Simulation summary

a-SiO₂ surface at a coverage of 4.1 F nm⁻², etch step (*O)SiF3 + *Si-F → *O-*Si + SiF4(g) (SiF4 leaving, with a neighbour's F; once the site has reacted with 2 HF), scission of the 1.60 Å bond at the Si with starting bonds Si-F 1.56, 1.57, 1.57 Å and Si-O 1.60 Å, in-plane cell area 1.45 nm²
functional: transition-state theory on HSE06-D3(BJ)//r2SCAN+rVV10 with a ωB97M-V cluster correction
remark: r2SCAN+rVV10 missed its lab check on barriers; one patch of a glass that a learned potential made; one site of one small amorphous model; the surface is metastable, as it has a lower form
log10 of the barrier-crossing rate constant in s⁻¹ at 25 °C: -46.0
log10 of the barrier-crossing rate constant in s⁻¹ at 250 °C: -21.4
log10 of the barrier-crossing rate constant in s⁻¹ at 600 °C: -8.4